At the DFT (r2SCAN) level, Mg2ScO2(BO3) (#55) shows a D_calc of 3.39 g/cc, an E_compound − E_competing phases of 25 meV/atom and a cohesive energy of the solid of 6.23 eV atom⁻¹.

At the DFT (r2SCAN) level, Er4Co2NiSi3I (#187) shows a D_calc of 8.02 g/cc, an E_compound − E_competing phases of 43 meV/atom and a DOS at E_F of 0.41 per eV per atom.

At the DFT (r2SCAN) level, Zr2NiSi4Te2 (#139) shows a D_calc of 5.66 g/cc, an E_compound − E_competing phases of 5 meV/atom, a cohesive energy of the solid of 5.07 eV atom⁻¹ and a DOS at E_F of 0.26 per eV per atom.

At the DFT (r2SCAN) level, FePd6Cu (#225) shows a D_calc of 11.02 g/cc, an E_compound − E_competing phases of 44 meV/atom, a cohesive energy of the solid of 4.24 eV atom⁻¹ and a DOS at E_F of 0.88 per eV per atom.

At the DFT (r2SCAN) level, C14 MgCo2 (P63/mmc) shows a D_calc of 5.98 g/cc, a cohesive energy of the solid of 3.68 eV atom⁻¹ and a DOS at E_F of 0.78 per eV per atom.

At the r2SCAN+U level, K3WO5 (Cmc21) shows a D_calc of 3.47 g/cc and an E_compound − E_competing phases of 101 meV/atom.

At the r2SCAN+rVV10 level, K3Na(TeO3)2 (#147) shows a D_calc of 3.71 g/cc, an E_compound − E_competing phases of 22 meV/atom and a cohesive energy of the solid of 3.82 eV atom⁻¹.

According to DFT (r2SCAN), scheelite zirconium germanate has a D_calc of 6.00 g/cc, an E_compound − E_competing phases of -12 meV/atom and a cohesive energy of the solid of 6.26 eV atom⁻¹.

According to DFT (r2SCAN), Co2Pt3Ge3 (#55) (no spin) has a D_calc of 13.42 g/cc, a cohesive energy of the solid of 4.86 eV atom⁻¹ and a DOS at E_F of 0.555 per eV per atom.

According to r2SCAN+rVV10, LiZn8GaSe2S8 (#10) has a D_calc of 4.20 g/cc, an E_compound − E_competing phases of 38 meV/atom and a cohesive energy of the solid of 3.36 eV atom⁻¹.

When Ta3Si (PTi3 type, P42/n) is measured, the density is 14.11 g/cm³. At the DFT (r2SCAN) level, Ta3Si (#62) shows a D_calc of 14.07 g/cc, an E_compound − E_competing phases of 96 meV/atom, a cohesive energy of the solid of 7.52 eV atom⁻¹ and a DOS at E_F of 0.37 per eV per atom.

According to r2SCAN+rVV10, MnSn2S2Cl2 (#12) has a D_calc of 4.04 g/cc, an E_compound − E_competing phases of 57 meV/atom and a cohesive energy of the solid of 3.69 eV atom⁻¹.

At the DFT (r2SCAN) level, SrSnAs2 (R-3m) shows a D_calc of 5.57 g/cc, an E_compound − E_competing phases of 182 meV/atom, a cohesive energy of the solid of 3.27 eV atom⁻¹ and a DOS at E_F of 0.19 per eV per atom.

At the DFT (PBEsol) level, Ti4MoB2HTe (#140) shows a D_calc of 6.58 g/cc and a DOS at E_F of 0.29 per eV per atom.

At the DFT (r2SCAN) level, TiGeSi (#43) shows a D_calc of 5.53 g/cc, an E_compound − E_competing phases of 97 meV/atom, a cohesive energy of the solid of 4.83 eV atom⁻¹ and a DOS at E_F of 0.36 per eV per atom.

Measurements on MgWO4 (P2/c) find a density of 6.89 g/cm³. According to DFT (r2SCAN), magnesium tungsten oxide (#12) has a D_calc of 5.62 g/cc, an E_compound − E_competing phases of 49 meV/atom and a cohesive energy of the solid of 6.10 eV atom⁻¹.

At the DFT (r2SCAN) level, NbNi6As (Pm-3m) shows a D_calc of 9.25 g/cc, an E_compound − E_competing phases of 89 meV/atom, a cohesive energy of the solid of 4.80 eV atom⁻¹ and a DOS at E_F of 0.83 per eV per atom.

At the DFT (r2SCAN) level, Sr4La12Ni16Sn29Sb3 (#35) shows a D_calc of 7.38 g/cc, an E_compound − E_competing phases of 22 meV/atom, a cohesive energy of the solid of 4.28 eV atom⁻¹ and a DOS at E_F of 0.44 per eV per atom.

At the DFT (PBEsol) level, Th2CuAu3 (P6/mmm) shows a D_calc of 14.58 g/cc, an E_compound − E_competing phases of 5 meV/atom and a DOS at E_F of 0.60 per eV per atom.

According to r2SCAN+rVV10, Sc2CI (#194) has a D_calc of 5.10 g/cc, an E_compound − E_competing phases of 5 meV/atom, a cohesive energy of the solid of 5.33 eV atom⁻¹ and a DOS at E_F of 0.63 per eV per atom.

According to r2SCAN+rVV10, Rb2SnTe4 (P-1) has a D_calc of 4.53 g/cc, an E_compound − E_competing phases of 61 meV/atom and a cohesive energy of the solid of 2.84 eV atom⁻¹.

According to DFT (r2SCAN), MgCdO2 (#33) has a D_calc of 5.07 g/cc, an E_compound − E_competing phases of 92 meV/atom and a cohesive energy of the solid of 4.13 eV atom⁻¹.

At the r2SCAN+rVV10 level, AlGeAsO6 (#150) shows a D_calc of 5.71 g/cc and a cohesive energy of the solid of 5.13 eV atom⁻¹.

According to DFT (r2SCAN), Ca23CeW7PoO48 (P-1) has a D_calc of 5.27 g/cc, an E_compound − E_competing phases of 32 meV/atom and a cohesive energy of the solid of 6.07 eV atom⁻¹.